* S-doped 4H-SiC (P6₃mc, 1.56% of Si sites substituted, 7.6×10²⁰ cm⁻³), neutral dopants in a periodic cell, on a hexagonal site adjacent to 4 C, pure-host r2SCAN lattice, site symmetry m, spin-orbit coupling excluded: TASK on r2SCAN geometries (remark: not checked against measurements; another form is close in energy, and other methods may prefer it; other states lie between the host-like edges) calculated dopant-induced band-gap change ΔE_g between host-derived band edges -0.025 eV
* F-43m CdTe containing 4.5×10²⁰ cm⁻³ of Sb_Te defects (3.12% of Te sites), periodic impurity array (q = 0), undoped r2SCAN+rVV10 latt. params., w/o SOC: TASK on r2SCAN geometries (remark: the same calculation in HSE06 missed its lab check) calculated dopant-induced band-gap change ΔE_g between host-derived band edges -0.106 eV
* GaAlAs₂ (space group P-4m2) with 12.5% of the Ga atoms replaced by Mg (1.4×10²¹ cm⁻³), long-range-ordered alloy, regularly spaced neutral dopants, constrained to the pristine r2SCAN cell, no SO coupling: TASK on r2SCAN geometries (remark: the same calculation in HSE06 missed its lab check) calculated dopant-induced band-gap change ΔE_g between host-derived band edges 0.150 eV
* 2H-MoS₂ (P63/mmc) substitutionally doped with bromine to 5.8×10²⁰ cm⁻³ (1.56% of the sulfur sites), bulk, supercell with neutral dopants, fixed undoped r2SCAN+rVV10 lattice, Wyckoff site symmetry m, spin-orbit coupling omitted: TASK on r2SCAN+rVV10 geometries (remark: not checked against measurements; another form is close in energy, and other methods may prefer it; other states lie between the host-like edges; the band edge that is followed isn't the host's outermost in this method) calculated dopant-induced band-gap change ΔE_g between host-derived band edges -0.010 eV
* F-43m ZnSe containing 3.4×10²⁰ cm⁻³ of P_Se defects (1.56% of Se sites), non-SOC calculation, ordered array of neutral impurities, host at its undoped r2SCAN lattice constants: DFT (r2SCAN) (remark: the same calculation in HSE06 missed its lab check) calculated dopant-induced band-gap change ΔE_g between host-derived band edges -0.053 eV
* F-43m ZnSe containing 6.9×10²⁰ cm⁻³ of Li_Zn defects (3.12% of Zn sites), non-SOC calculation, ordered array of neutral impurities, host at its undoped r2SCAN lattice constants: DFT (r2SCAN) (remark: the same calculation in HSE06 missed its lab check) calculated dopant-induced band-gap change ΔE_g between host-derived band edges 0.061 eV
* 2H-MoS₂ (P63/mmc) substitutionally doped with titanium to 3.7×10²⁰ cm⁻³ (2% of the molybdenum sites), ordered uncharged dopants in a bulk layered crystal, r2SCAN+rVV10-optimized lattice of the undoped material, spin-orbit effects ignored: LAK on r2SCAN+rVV10 geometries (remark: not checked against measurements; its carriers just fill a band of the ordered array, and might be free in a random alloy) calculated dopant-induced band-gap change ΔE_g between host-derived band edges -0.078 eV
* 2H-WSe₂ (P63/mmc) substitutionally doped with technetium to 6.7×10²⁰ cm⁻³ (4.17% of the tungsten sites), bulk layered, fixed cell of the undoped crystal (r2SCAN+rVV10), periodic neutral dopants, C2v site, SOC excluded: r2SCAN on r2SCAN+rVV10 geometries (remark: not checked against measurements; another form is close in energy, and other methods may prefer it; other states lie between the host-like edges) calculated dopant-induced band-gap change ΔE_g between host-derived band edges 0.020 eV
* Zn₂SnO₄ (P₄₁₂₂), with 12.5% of Sn replaced by W (1.5 × 10^21 cm^-3), non-SOC calculation, ordered array of neutral impurities, host at its undoped r2SCAN lattice constants: HSE06 on r2SCAN geometries (remark: this method missed its lab check; other states lie between the host-like edges) calculated dopant-induced band-gap change ΔE_g between host-derived band edges 0.147 eV
* F-43m InP containing 3.1×10²⁰ cm⁻³ of B_In defects (1.56% of In sites), periodic impurity array (q = 0), undoped r2SCAN+rVV10 latt. params., w/o SOC: LAK on r2SCAN geometries (remark: the same calculation in HSE06 missed its lab check) calculated dopant-induced band-gap change ΔE_g between host-derived band edges -0.122 eV
* F-43m CdTe containing 4.5×10²⁰ cm⁻³ of Cu_Cd defects (3.12% of Cd sites), periodic impurity array (q = 0), undoped r2SCAN+rVV10 latt. params., w/o SOC: TASK on r2SCAN geometries (remark: the same calculation in HSE06 missed its lab check) calculated dopant-induced band-gap change ΔE_g between host-derived band edges -0.126 eV
* F-43m GaP containing 7.7×10²⁰ cm⁻³ of O_P defects (3.12% of P sites), non-SOC calculation, ordered array of neutral impurities, host at its undoped r2SCAN lattice constants: DFT (r2SCAN) (remark: not checked against measurements) calculated dopant-induced band-gap change ΔE_g between host-derived band edges 0.127 eV
* cubic BN (F-43m) with S on 3.12% of the N sites (2.7×10²¹ cm⁻³), periodic array of neutral dopants, at the undoped r2SCAN lattice, no spin-orbit coupling: DFT (r2SCAN) (remark: the same calculation in HSE06 missed its lab check) calculated dopant-induced band-gap change ΔE_g between host-derived band edges -0.258 eV
* Si3Ge (P-4m2) with As on 1.04% of the Si sites (3.8×10²⁰ cm⁻³), ordered alloy, periodic array of neutral dopants, site beside 2 Si and 2 Ge, at the undoped r2SCAN lattice, site symmetry mm2, no spin-orbit coupling: DFT (r2SCAN) (remark: the same calculation in HSE06 missed its lab check; another form is close in energy, and other methods may prefer it) calculated dopant-induced band-gap change ΔE_g between host-derived band edges -0.004 eV
* F-43m AlP containing 3.8×10²⁰ cm⁻³ of Sn_Al defects (1.56% of Al sites), non-SOC calculation, ordered array of neutral impurities, host at its undoped r2SCAN lattice constants: DFT (r2SCAN) (remark: the same calculation in HSE06 missed its lab check) calculated dopant-induced band-gap change ΔE_g between host-derived band edges -0.015 eV
* crystalline GaAlAs₂ (P-4m2) with 3.4×10²⁰ cm⁻³ of Si impurities at 1.56% As-site occupancy, long-range-ordered alloy, regularly spaced neutral dopants, constrained to the pristine r2SCAN cell, no SO coupling: LAK on r2SCAN geometries (remark: the same calculation in HSE06 missed its lab check) calculated dopant-induced band-gap change ΔE_g between host-derived band edges -0.060 eV
* Zn-doped SiGe (F-43m, 6.25% of Ge sites substituted, 1.5×10²¹ cm⁻³), long-range-ordered alloy, regularly spaced neutral dopants, constrained to the pristine r2SCAN cell, no SO coupling: HSE06 on r2SCAN geometries (remark: this method missed its lab check) calculated dopant-induced band-gap change ΔE_g between host-derived band edges -0.273 eV
* F-43m GaP containing 3.9×10²⁰ cm⁻³ of C_P defects (1.56% of P sites), non-SOC calculation, ordered array of neutral impurities, host at its undoped r2SCAN lattice constants: DFT (r2SCAN) (remark: the same calculation in HSE06 missed its lab check) calculated dopant-induced band-gap change ΔE_g between host-derived band edges 0.000 eV
* F-43m InP containing 3.1×10²⁰ cm⁻³ of As_P defects (1.56% of P sites), periodic impurity array (q = 0), undoped r2SCAN+rVV10 latt. params., w/o SOC: DFT (r2SCAN) (remark: the same calculation in HSE06 missed its lab check) calculated dopant-induced band-gap change ΔE_g between host-derived band edges -0.008 eV
* heavily zirconium-doped GaN (P63mc, 2.78% of the gallium replaced, 1.2×10²¹ dopant atoms/cm³), non-SOC calculation, ordered array of neutral impurities, host at its undoped r2SCAN lattice constants: TASK on r2SCAN geometries (remark: the same calculation in HSE06 missed its lab check) calculated dopant-induced band-gap change ΔE_g between host-derived band edges 0.045 eV
* 2H-WSe₂ (P63/mmc) substitutionally doped with osmium to 6.7×10²⁰ cm⁻³ (4.17% of the tungsten sites), bulk layered, fixed cell of the undoped crystal (r2SCAN+rVV10), periodic neutral dopants, C2v site, SOC excluded: TASK on r2SCAN+rVV10 geometries (remark: not checked against measurements; other states lie between the host-like edges) calculated dopant-induced band-gap change ΔE_g between host-derived band edges 0.095 eV
* iodine-doped 2H-WS₂ (P63/mmc) at a doping concentration of 2.3×10²¹ cm⁻³ (6.25% of S sites), ordered uncharged dopants in a bulk layered crystal, r2SCAN+rVV10-optimized lattice of the undoped material, spin-orbit effects ignored: LAK on r2SCAN+rVV10 geometries (remark: the same calculation in HSE06 missed its lab check) calculated dopant-induced band-gap change ΔE_g between host-derived band edges -0.242 eV
* R3m InGaZnO₄ with 11.1% of the Zn atoms replaced by B (1.4×10²¹ cm⁻³), layered Ga/Zn ordering, periodically repeated neutral impurities of C_s symmetry, r2SCAN lattice of the pure host crystal, spin-orbit coupling not included: TASK on r2SCAN geometries (remark: the same calculation in HSE06 missed its lab check; another form is close in energy, and other methods may prefer it) calculated dopant-induced band-gap change ΔE_g between host-derived band edges -0.031 eV
* MgZnO2 (Pmc21) with F on 1.56% of the O sites (6.6×10²⁰ cm⁻³), ordered alloy, periodic array of neutral dopants, site beside 2 Mg and 2 Zn, at the undoped r2SCAN lattice, site symmetry m, no spin-orbit coupling: DFT (r2SCAN) (remark: the same calculation in HSE06 missed its lab check; another form is close in energy, and other methods may prefer it) calculated dopant-induced band-gap change ΔE_g between host-derived band edges -0.059 eV